Calculated properties

DFT-HSE06 gives Mn2Ni3Au3 in Pmmm (remark: doubtful) a lowest optical phonon at the zone centre (negative if imaginary) of 77.55 cm⁻¹.